[r2SCAN+rVV10] one Ga atom on a free-standing octahedral (1T) ZrS₂ monolayer missing one S atom from its upper face, at the transition state for crossing the sheet: height above the sheet's mid-plane = -1.68 Å, Bader charge of Ga = 0.32 e, shortest Ga-S distance = 2.27 Å, shortest Ga-Zr distance = 2.62 Å, deformation energy of the sheet = 1.95 eV
[transition-state theory on r2SCAN+rVV10] a-HfO₂ (6.7 OH/nm²), reaction OH* + Si(nBu)(OH)3 → C4H11O3Si* + H2O (Si(nBu)(OH)3 = butyltrihydroxysilane), 1.19 nm² periodic slab, gas held at 10 Pa (remark: this method missed its lab check on sticking probabilities; a lower path may exist; one patch of a glass that a learned potential made; with estimated vibrations): Arrhenius activation energy of the reaction from the adsorbed state (250 °C) = 0.43 eV, log10 of the prefactor of the reaction from the adsorbed state in s⁻¹ (250 °C) = 12.8, log10 of the rate constant of the reaction from the adsorbed state in s⁻¹ (250 °C) = 8.7, log10 of the reverse rate constant in s⁻¹ (250 °C) = 7.2, log10 of the reaction probability per collision (250 °C) = 0.0
[ωB97X-D3(BJ)] gaseous TaHCl2⁺, doublet, cation of: dichlorohydridotantalum: Hirshfeld charge on the Ta atom = 0.92 e, Hirshfeld charge on the H atom = -0.06 e, Hirshfeld charge on each Cl atom = 0.07 e, Hirshfeld spin population on the Ta atom = 0.97, Hirshfeld spin population on the H atom = 0.00, Hirshfeld spin population on each Cl atom = 0.01
[PBEsol on rescaled r2SCAN geometries] titanium disilicide (space group Fddd), sulfur trapped by the titanium vacancy (remark: not checked against measurements): log10 of the vacancies per host atom needed to trap half of the S (100 °C) = -36.8, log10 of the vacancies per host atom needed to trap half of the S (400 °C) = -20.8, log10 of the vacancies per host atom needed to trap half of the S (800 °C) = -13.3